First-principles data

When an O atom (bonded to 1 In, 2 Ga and 1 Zn; 3.19 Å from the defect) at an O vacancy holding one H (charge +1; as H on metal; the missing O was bonded to 2 Ga and 2 Zn; nearest metals Zn at 1.6 Å, Zn at 2.2 Å, Ga at 2.3 Å, Ga at 2.6 Å and Ga at 3.5 Å) in InGaZnO₄ (amorphous, quench rate = 3 K/ps) is calculated with LAK on r2SCAN geometries (remark: such values missed their lab check; a learned potential made the glass), the quadrupole coupling C_Q of ¹⁷O is -1.75 MHz.
When the initial uptake of MoCl5 after the inhibitor (dimethylamino)trimethylsilane (100 Pa; a layer with a one-molecule gap in each cell wherever it stays) on bare Mo(110) surface relative to amorphous HfO₂ with 6.7 OH nm⁻² (precursor gas at 10 Pa) is calculated with transition-state theory on optB88-vdW//r2SCAN+rVV10 (no better than guessing on published processes) (remark: r2SCAN+rVV10 missed its lab check on sticking probabilities; first steps on ideal surfaces, not a film's selectivity; one patch of a glass that a learned potential made; this approach missed its lab check on selectivity; uptake on Mo(110) may be too high), the log10 of the uptake rate on Mo(110) over that on HfO2 (250 °C) is 0.0.